Simulation summary

| crystal | symmetry | system | method | remark | result |
|---|---|---|---|---|---|
| β-indium(II) selenide | - | point defect Sb(Se), under the most favorable growth conditions for the defect | r²SCAN+rVV10 with HSE06 band edges | - | formation energy in the +1 charge state with the Fermi level at the valence band maximum 1.79 eV; formation energy in the 0 charge state with the Fermi level at the valence band maximum 1.25 eV; formation energy in the -1 charge state with the Fermi level at the valence band maximum 1.58 eV |
| BaGe2P2 | P42mc | neutral P vacancy, P-rich | r²SCAN | - | formation enthalpy 1.81 eV |
| delafossite AgRhO2 | - | point defect Sr(Ag) | r²SCAN with HSE06 band edges | further charges may be stable | (1+/0) donor level above the valence band 2.06 eV; (1+/0) donor level below the conduction band 0.04 eV |
| PbZrO3 | Pbam | interstitial Pb | HSE | - | (4+/2+) transition level above the valence band 1.67 eV; (4+/2+) transition level below the conduction band 2.22 eV; (1-/2-) double acceptor level above the valence band 3.15 eV; (1-/2-) double acceptor level below the conduction band 0.74 eV; (2-/4-) transition level above the valence band 3.53 eV; (2-/4-) transition level below the conduction band 0.35 eV |
| BaSi0.125Ge0.875O3 | P212121 | random alloy | r²SCAN | - | average nearest-neighbor distance d(Si–O) 1.64 Å; average nearest-neighbor distance d(Ge–O) 1.76 Å |
| hexagonal lanthanum sesquioxide | - | V(O)-Y(La) pair | PBE0 | - | (2+/1+) double donor level above the valence band 4.32 eV; (1+/0) donor level above the valence band 4.54 eV; (0/2-) transition level above the valence band 5.49 eV |
| GdYO3(012) surface | Pnma | terminated by YO over O, from the bulk band edges | HSE | - | electron affinity 0.00 eV |
| Cu2Sb-type dimanganese antimonide | - | neutral point defect V(Sb), Sb-rich conditions | r²SCAN | ends as Mn on Sb's site beside a vacancy of Mn | energy of formation with atoms fixed at their unrelaxed positions 2.93 eV; change in total magnetic moment -2.8 μB |
| PtZn2Al6(011) surface | Immm | terminated by Al over Zn, Al and Al | r²SCAN | - | average surface stress (fxx + fyy)/2 (positive in tension) 0.7 N/m |
| Mg3ZnO4 | P-43m | (210) surface, ending in half a plane of Mg over 2 O | r²SCAN | - | surface energy γ 1.93 J/m2 |
| carborundum | P3m1 | point defect B(Si), Wyckoff 1b, x = 1/3, y = 2/3, z = 0.2, at the chemical potential limit most favourable to the defect | r²SCAN with HSE06 band edges | further charges may be stable | formation energy in the 0 charge state with the Fermi level at the valence band maximum 2.52 eV; formation energy in the -1 charge state with the Fermi level at the valence band maximum 2.92 eV |
| Ba2Ag2NiO2Se2(001) surface | I4/mmm | terminated by half a layer of Se over 2 Ag, from the bulk band edges | HSE | - | electron affinity 4.91 eV |
| Y11Ni4In9(110) surface | Cmmm | terminated by YIn over YIn and In | r²SCAN | - | electron work function 3.57 eV |
| WO(P2O7) | C2/m | point defect Li(i), under the most favorable growth conditions for the defect | r²SCAN+rVV10 with HSE06 band edges | further charges may be stable | defect formation energy at mid-gap -0.73 eV |
| CuMg2AlSe4 | I-42m | (001) surface, ending in half a plane of Mg over 2 Se | r²SCAN | - | energy of filled surface states above the top of the valence band 0.44 eV; average surface stress (fxx + fyy)/2 (positive in tension) -0.8 N/m |
| Hf2ZrN4(001) surface | Cmcm | terminated by half a layer of ZrN over N, from the bulk band edges | HSE | - | electron affinity 4.73 eV |